Simulation summary

transition-state theory on rev-vdW-DF2//r2SCAN+rVV10 (no better than guessing on published processes) predicts that the initial uptake of RuO4 after the inhibitor butyl(dimethylamino)dimethylsilane (100 Pa; a full layer wherever it stays) on bare (100) face of TiN vs. amorphous SiO₂ with 4.1 OH per nm² (precursor partial pressure 10 Pa) (remark: this method missed its lab check on sticking probabilities; first steps on ideal surfaces, not a film's selectivity; one patch of a glass that a learned potential made; the slab has a lower form; this approach missed its lab check on selectivity; uptake on SiO2 may be too high; uptake on TiN(100) may be too high) has an orders of magnitude in uptake-rate ratio, TiN(100) over SiO₂, at 150 °C of 8.6 and an orders of magnitude in uptake-rate ratio, TiN(100) over SiO₂, at 250 °C of 8.5.